DFT results

Crystal & Space group & Case & Functional & Result \\
\hline
W3Mo2N5 & Cm & neutral B interstitial, 30-atom cell & r2SCAN+rVV10 & D(E) averaged from about 0.4 eV below to about 0.4 eV above E$_{F}$ 0.386 states/eV per atom \\
monoclinic TiSnSe$_{2}$Te$_{2}$ & Pm, #6 & two-dimensional crystal, 2 ML & r2SCAN+rVV10 & D(E) averaged from about 0.2 eV below to about 0.2 eV above E$_{F}$ 0.199 states/eV per atom \\